DFT results

N on O's site in amorphous Ga2O3, at an O site originally bonded to Ga at 1.86 Å, Ga at 1.94 Å, Ga at 2.05 Å, Ga at 2.08 Å, Fermi level at the conduction band minimum, against ½N2 and ½O2; r2SCAN (remark: a learned potential made the glass; not checked against measurements, and a related check on crystals missed; one site in one model); defect formation energy E^f[X^q] for q = +1 5.64 eV; defect formation energy E^f[X^q] for q = -1 3.36 eV
CH2CHCHC adsorbed on Si-terminated Mo3Si(110); RPBE//rev-vdW-DF2 (remark: the same calculation in rev-vdW-DF2 missed its lab check); ΔE_form (ref. CH4(g) and H2(g)) 5.34 eV
RuO(dmpd) adsorbed on Ru(10-15), dmpd: 2,4-dimethylpentadienyl; optB88-vdW//rev-vdW-DF2 (remark: the same calculation in rev-vdW-DF2 missed its lab check); formation energy ΔEf with respect to solid ruthenium and gaseous CH4, H2O and H2 3.57 eV
BF2_ads on tungsten (110); optB88-vdW//rev-vdW-DF2 (remark: the same calculation in rev-vdW-DF2 missed its lab check); E_form (ref. HF(g), BH3(g), H2(g)) -3.48 eV
BHN(C(CH3)(NCH3))(CH3)/Cu(111); RPBE//rev-vdW-DF2 (remark: the same calculation in rev-vdW-DF2 missed its lab check); E_f (vs. BH3(g), NH3(g), CH4(g), H2(g)) 4.78 eV
N2 molecule at an interstitial site in amorphous InGaZnO with an In:Ga:Zn ratio of 10:1:1, mean over positions adjacent to cavities, electron chemical potential at the CBM, measured from N2 gas; HSE06 (relaxed in HSE06) (remark: a learned potential made the glass; not checked against measurements; without dispersion); defect formation energy E^f[X^q] for q = 0 1.50 eV
O-site N dopant in amorphous InGaZnO (In/Ga/Zn = 3/1/2), O site with bonds to Zn (1.93, 1.94 Å) and In (2.05 Å) before defect formation, εF at the CBM, μ = ½E(N2) and ½E(O2); HSE06 (remark: a learned potential made the glass; not checked against measurements, and a related check on crystals missed; a single hole may be bound too weakly; one site in one model); defect formation energy E^f[X^q] for q = 0 4.61 eV
substitutional F on the O site in amorphous In-Ga-O (In:Ga = 3:1), O site with O–In bonds of 2.14, 2.19 and 2.28 Å before defect formation, εF at the CBM, μ = ½E(F2) and ½E(O2); r2SCAN (remark: a learned potential made the glass; not checked against measurements; one site in one model; in a larger cell the conduction band may take its electrons); defect formation energy E^f[X^q] for q = -1 1.84 eV
Cl at an interstitial site in low-density amorphous InGaZnO4, ρ = 5.24 g cm⁻³, where the charge -1 state is a chloride ion with Cl bound to one Zn at 2.47 Å and one In at 2.68 Å, Fermi energy at the conduction band edge, relative to half a Cl2 molecule; HSE06 (remark: a learned potential made the glass; not checked against measurements; one site in one model); defect formation energy E^f[X^q] for q = -1 -1.27 eV
Rh(CH2CHCH2)2(CH2CHCH)_ads on rhodium (211); optB88-vdW//rev-vdW-DF2 (remark: the same calculation in rev-vdW-DF2 missed its lab check); formation energy referenced to solid Rh and gas-phase CH4 and H2 6.27 eV
Ta(HCl)(NH)Cl4 adsorbed on N-terminated ε-TaN(10-11); RPBE//rev-vdW-DF2 (remark: the same calculation in rev-vdW-DF2 missed its lab check); formation energy ΔEf with respect to solid tantalum and gaseous HCl, NH3 and H2 -4.42 eV
Ti(N(CH3)2)2Cl adsorbed on Al-terminated γ-TiAl(110); rev-vdW-DF2 (remark: this method missed its lab check); formation energy E_f with respect to solid titanium and gaseous CH4, NH3, HCl and H2 -0.69 eV
STHs (O-O peroxide defect, q = +2) in a-In-Zn-O (In/Zn = 1/2), on atoms within a few Å of an O site at the top of the valence band, originally bonded to Zn at 1.89 Å, Zn at 2.00 Å, In at 2.17 Å, In at 2.51 Å, Fermi level at the conduction band minimum, against the perfect film; HISS (remark: a learned potential made the glass; not checked against measurements, and a related check on crystals missed; one site in one model; includes a lasting rearrangement of the glass); defect formation energy E^f[X^q] for q = +2 3.85 eV
cyclo[C(CHC)CHCHCHCHCH]* on Mo(111); rev-vdW-DF2 (remark: this method missed its lab check); ΔE_form (ref. CH4(g) and H2(g)) 6.26 eV
interstitial C atom close to the interface between SiO2 and 4H-SiC(1-100), 5.7 Å into the amorphous SiO2 from interface 1, bonded to 1 O + 1 Si at charge +2, bonded to 1 O + 2 Si at charge -2, Fermi level at the VBM of 4H-SiC, against graphite; HISS (remark: one site in one model; includes a wider rearrangement of the stack; the defect moves or rebonds away from this site; not checked against measurements); E^f (q = -2) 13.16 eV
interstitial F in amorphous In-Ga-Zn oxide (In:Ga:Zn = 4:1:1), at a site where it rests at charge -1 as a fluoride ion, with F bonded to In at 2.18 Å, In at 2.20 Å, Zn at 2.23 Å, Fermi level at the conduction band minimum, against ½F2; HSE06 (relaxed in HSE06) (remark: a learned potential made the glass; not checked against measurements; one site in one model); defect formation energy E^f[X^q] for q = -1 -3.11 eV
CH3CCH2 adsorbed on Mo/Si-terminated tetragonal MoSi2(110); rev-vdW-DF2 (remark: this method missed its lab check); ΔE_form (ref. CH4(g) and H2(g)) 2.00 eV
Ni(tmeda)(C2H4)Cl adsorbed on Ni(111), tmeda: tetramethylethylenediamine; rev-vdW-DF2 (remark: this method missed its lab check; some starts fell apart, so it may be short-lived); formation energy E_f with respect to solid nickel and gaseous CH4, NH3, HCl and H2 5.28 eV
CH2CH2CH2CH2CH ring adsorbed on Al/Ir-terminated IrAl(110); RPBE//rev-vdW-DF2 (remark: the same calculation in rev-vdW-DF2 missed its lab check); ΔE_form (ref. CH4(g) and H2(g)) 5.04 eV
missing O atom near the interface of a HfO2 film on Si(001), 6.5 Å into the amorphous HfO2 from interface 1, the upper (001) face of Si against HfO2, at a site bonded to 3 Hf, Fermi level at the VBM of Si, against O2 molecules; HSE06 (remark: one site in one model; not checked against measurements); E^f (q = +1) 4.57 eV; E^f (q = 0) 5.94 eV
Ga vacancy near the interface of Al2O3 on GaN(0001), 3.4 Å into the GaN from interface 1, the Ga face, (0001), of GaN against Al2O3, at a site bonded to 4 N, Fermi level at the VBM of GaN, against α-Ga; HSE06 (remark: one site in one model; a hybrid's energy for a metal is a doubtful reference; not checked against measurements); E^f (q = 0) 7.77 eV; E^f (q = -1) 9.32 eV; E^f (q = -2) 11.14 eV
CH3NHCH2_ads on cobalt (0001); rev-vdW-DF2 (remark: this method missed its lab check); E_form (ref. CH4(g), NH3(g), H2(g)) 1.29 eV
adsorbed Si(CH3)2(OC(CH3)(CHC(CH3)(O))) on iridium (111); RPBE//rev-vdW-DF2 (remark: the same calculation in rev-vdW-DF2 missed its lab check); E_f (vs. CH4(g), H2O(g), SiH4(g), H2(g)) 6.11 eV
interstitial H in amorphous In-Ga-Zn oxide (In:Ga:Zn = 4:2:3), mean over 6 sites with 1 In + 1 Zn around the site, Fermi level at the conduction band minimum, against ½H2; HSE06 (remark: a learned potential made the glass; not checked against measurements); formation energy in charge state -1 (hydride configurations only for charge -1) 1.13 eV